Simulation summary

Q: What does LAK on r2SCAN geometries give for an O atom (bonded to 2 In and 2 Ga; to 1 In and 2 Ga without the defect; 2.41 Å from the defect) at interstitial H (charge -1; as H on metal; nearest metals Ga at 1.6 Å, Ga at 1.8 Å, Ga at 2.6 Å, Zn at 2.7 Å and Zn at 3.4 Å) in amorphous InGaZnO4 of low density (5.24 g/cm³) (remark: such values missed their lab check; a learned potential made the glass; usually not the lowest form at this charge)?
A: The ¹⁷O quadrupolar coupling constant C_Q is -1.73 MHz.

Q: What does DFT-PBEsol give for the band of the bend of OH bonded to three Al (the higher in wavenumber of 2 such; one mode per cell) on amorphous Al2O3 with 7.2 OH/nm² (A_cell = 1.1 nm²) (remark: not checked against measurements; one small patch, and a learned potential made the glass)?
A: The out-of-plane IR intensity per cell is 0.4 km/mol.

Q: What does hybrid DFT (HSE06) give for In at the Si position in 4H-SiC (4H polytype, charge 0, spin 1/2, on the hexagonal site of Si, about C1 symmetry, nucleus: Si with 4 C at 1.86 to 1.89 Å, 5.01 Å from the atom with the most spin)?
A: The site spin magnetisation (Voronoi-cell integration) is 0.011 electrons, the integrated s spin density inside the atomic PAW sphere is -0.002 electrons, the p-orbital spin population in the atom's PAW sphere is 0.004 electrons and the integrated d spin density inside the atomic PAW sphere is 0.008 electrons.

Q: What does rev-vdW-DF2//r2SCAN+rVV10 give for the reaction HfCp2Cl2 → C10H9Cl2Hf* + H* (by C-H scission; HfCp2Cl2 = dichlorobis(cyclopentadienyl)hafnium) at a full inhibitor layer of butanethiol (bound by BuSH → C4H9S* + ½ H2; 5.7 per nm²), less one molecule per cell, on clean Ru(0001) (slab cell with a surface area of 1.57 nm²) (remark: not checked against measurements; an unconfirmed saddle)?
A: The ΔE‡ relative to the separated reactants is 1.15 eV, the E_TS − E_IS, with the adsorbed state as initial state (IS) is 1.70 eV and the transition-state destabilization by the inhibitor (positive if raised), inhibited minus uninhibited surface at their respective best sites is 2.76 eV.

Task: estimate the HSE06 on r2SCAN geometries result for an O atom (bonded to 1 In and 3 Zn; 1.80 Å from the defect) at interstitial H (charge -1; as a hydroxyl; nearest metals Zn at 2.2 Å, Zn at 2.4 Å, In at 2.6 Å, In at 2.6 Å and In at 2.7 Å) in non-crystalline In-Zn oxide of metal composition In:Zn = 1:1 (remark: such values missed their lab check; a learned potential made the glass; metals trap two of the electrons, and in HSE06 such forms are almost never as stable as charge +1; includes a lasting rearrangement of the glass).
Answer: ¹⁷O quadrupolar coupling constant C_Q 3.59 MHz

Q: What does optB88-vdW//r2SCAN+rVV10 give for MoF6 adsorbed on a full inhibitor layer of acetic acid (bound by AcOH + OH* → C2H3O2* + H2O; 3.4 per nm²) on amorphous SiO2 with 4.1 OH/nm² (slab cell with a surface area of 1.45 nm²) (remark: not checked against measurements; one patch of a glass that a learned potential made; the slab has a lower form)?
A: The molecular adsorption energy, E(surface + molecule) − E(surface) − E(molecule) is -0.44 eV.

Q: What does RPBE//r2SCAN+rVV10 give for the reaction O(surface) + 2 HF(g) → 2 F(surface) + H2O(g) on initially clean a-HfO2 after O → 2 F exchange at 2.5 O sites per nm² (A = 1.20 nm² per surface cell) (remark: not checked against measurements; a rebuilt layer, which a real surface needn't reach; one patch of a glass that a learned potential made)?
A: The average ΔE of reaction over the coverage range from zero to the present coverage is -1.97 eV and the mean energy of reaction for raising the coverage from 0.8 per nm² to this value is -1.76 eV.

Task: estimate the r2SCAN+rVV10 result for polar orthorhombic (Pca21) HfO2 with Sr on 6.25% of the cation sites and compensating vacancies on 3.12% of the O sites ((001) film at -2% biaxial strain, one quasi-random Hf30Sr2O62 cell).
Answer: volumetric mass density 10.341 g/cm³ and effective polar-mode frequency 317 1/cm

Q: What does r2SCAN+rVV10//rev-vdW-DF2 give for the reaction Rh(Me-amd)(CO)2* → Rh(CH3NC(CH3)NCH2)(CO)2* + H* on Rh(111) (Me-amd: N,N'-dimethylacetamidinate) (remark: the same calculation in rev-vdW-DF2 missed its lab check; the slab's lower magnetic state isn't used)?
A: The E_TS − E_IS, with the adsorbed reactant as initial state is 0.82 eV and the E_TS − E(gas-phase reactant) is -3.40 eV.

Q: What does r2SCAN+rVV10 give for the reaction HfCl4 → HfCl3* + Cl* at a full inhibitor layer of pyridine (bound by pyridine → C5H4N* + ½ H2; 4.6 per nm²), less one molecule per cell, on bare Mo(110) (1.54 nm² cell) (remark: not checked against measurements; an unconfirmed saddle; the inhibitors move aside, over an unknown barrier)?
A: The ΔE‡ relative to the separated reactants is -0.85 eV, the E_TS − E_IS, with the adsorbed state as initial state (IS) is 0.64 eV and the transition-state destabilization by the inhibitor (positive if raised), inhibited minus uninhibited surface at their respective best sites is 2.33 eV.

Q: What does rev-vdW-DF2 give for a 5-atom Mg cluster on Si(111), with one H on each top Si atom (lowest form found, unreacted with the surface) (remark: the same calculation in r2SCAN+rVV10 missed its lab check; a larger cell may hold a lower, longer shape; rests on an intact structure that is metastable against reacting with the surface)?
A: The energy per atom to break the cluster up completely into isolated adatoms on the surface is 0.25 eV, the binding energy of one atom to the rest of the adsorbed cluster, relative to an isolated adatom (positive if bound) is 0.33 eV, the energy per atom above the bulk-metal reference is 0.98 eV, the cohesive energy per atom of the adsorbed cluster, including its bonding to the surface, vs. free atoms (positive = bound) is 0.39 eV and the E_frag (3 + 2 atoms, fragments adsorbed) is 0.63 eV.

Task: estimate the LAK on r2SCAN geometries result for an O atom (bonded to 2 In and 1 Ga; 3.97 Å from the defect) at interstitial H (charge -1; as H on metal; nearest metals In at 1.8 Å, Ga at 2.1 Å, Ga at 3.1 Å, Ga at 3.4 Å and Ga at 3.7 Å) in non-crystalline In-Ga oxide of metal composition In:Ga = 1:2 (remark: such values missed their lab check; a learned potential made the glass; usually not the lowest form at this charge).
Answer: ¹⁷O quadrupolar coupling constant C_Q 3.88 MHz